DFT results

BaCaMg2Ni in P4/mmm was studied in r2SCAN meta-GGA, where its volume equals 28.9 Å³ per atom.

Within r2SCAN meta-GGA, Cs2RbPaF8 in I-4m2 is found to have a volume of 21.4 Å³ per atom.

RbI2Br in Cm was studied in r2SCAN+rVV10, where its volume equals 41.5 Å³ per atom.

CaLaCrWO6 in Pc was studied in r2SCAN+U, where its volume equals 12.0 Å³ per atom.

NbPdP2 in Pnma was studied in r2SCAN meta-GGA, where its volume equals 15.0 Å³ per atom.

NaTl2Br3 in Immm was studied in r2SCAN+rVV10, where its volume equals 32.4 Å³ per atom.

Within r2SCAN meta-GGA, Pt2CuGa3 in R-3c is found to have a volume of 16.5 Å³ per atom.

Within r2SCAN+U+rVV10, GaTiI4 in C2/m is found to have a volume of 35.8 Å³ per atom.

Within r2SCAN+rVV10, CsCePdS3 in P21/m is found to have a volume of 28.3 Å³ per atom.

Pt5Zn4Al in P4/mmm was studied in r2SCAN meta-GGA, where its volume equals 14.2 Å³ per atom.

Within r2SCAN meta-GGA, Hf4InSn in Cmmm is found to have a volume of 21.7 Å³ per atom.

Within r2SCAN+rVV10, C11H13NO3 in P21 is found to have a volume of 9.2 Å³ per atom.

Sc2Pd2BiSb in Pm was studied in r2SCAN meta-GGA, where its volume equals 21.9 Å³ per atom.

Within r2SCAN+U, Fr3NpCl6 in C2/m is found to have a volume of 42.1 Å³ per atom.

Within r2SCAN meta-GGA, Na3Eu2(BO3)3 in Amm2 is found to have a volume of 11.6 Å³ per atom.

Within r2SCAN meta-GGA, Na3Lu(CO3)3 in Ama2 is found to have a volume of 11.5 Å³ per atom.